Computed values

We ran r2SCAN+rVV10 on the band of the O-H stretch of hydrogen-bonded OH bonded to Hf (one mode per cell) at the reacting site before the step O-Hf(C5H5)(OH)2* + H2O → O-Hf(OH)3* + CpH (earlier: HfCp(NMe2)3 binds at O-H and loses NMe2 as HNMe2, then H2O replaces the grafted group's NMe2 with OH, releasing HNMe2 (twice)) on α-cristobalite SiO2(101) with 4.9 single silanols per nm² (1.6 nm² cell) (remark: such values missed their lab check in r2SCAN+rVV10) and found that its band position (harmonic approximation) is 3668 1/cm and its harmonic frequency with H replaced by D is 2674 1/cm.
We ran r2SCAN+rVV10 on the band of the Ge-H stretch of GeH3 bonded to Si (the higher in wavenumber of 2 such; one mode per cell) at the reacting site after the step GeH4(g) → GeH3* + H* (at the two atoms of one dimer (bare Si and bare Sn)) on pristine Si(001)(2×1) (2.4 nm² supercell) (remark: the product may have lower forms) and found that its band position (harmonic approximation) is 2138 1/cm, its anharmonic frequency (Morse estimate) is 2061 1/cm and its harmonic frequency with H replaced by D is 1522 1/cm.
We ran r2SCAN+rVV10 on the band of the bend of NH bonded to two Si (the highest in wavenumber of 4 such; one mode per cell) at the reacting site after the step N-H* + SiCl4 → N-SiCl3* + HCl on β-Si3N4(0001) with 6.0 NH2/nm² and 6.0 NH/nm² (1.5 nm² supercell) (remark: such values missed their lab check in r2SCAN+rVV10; the product may have lower forms) and found that its band position (harmonic approximation) is 1289 1/cm.